formula; space group; system; functional; E_form [eV atom⁻¹]; experiment
wurtzite-stannite Ag2HgSnS4; -; -; r²SCAN+rVV10; -0.29; -
LaAlN2; P21/c; -; r²SCAN+rVV10; -1.59; -
K2Cu9S6; No. 5; -; r²SCAN; -0.46; -
Ba2YGaTe5; No. 36; -; r²SCAN+rVV10; -1.55; -
LaInS2; No. 166; -; GGA-PBE; -1.44; -
Y2ScO3Br3; No. 12; -; r²SCAN; -3.16; -
Ni6Si2B; No. 189; -; r²SCAN; -0.46; -
Na5AuO2Se; No. 123; -; r²SCAN+rVV10; -1.23; -
La3Au4Ge4; No. 71; -; r²SCAN; -0.79; -
KBaNiF7; No. 11; spin polarization neglected; r²SCAN+U; -2.75; -
PbF2; Fm-3m; -; r²SCAN+rVV10; -2.58; formation enthalpy = -675.99 kJ/mol, or -2.3354 eV/atom (β, 298.15 K)
Ac3IrIn; Pm-3m; -; r²SCAN+rVV10; -0.46; -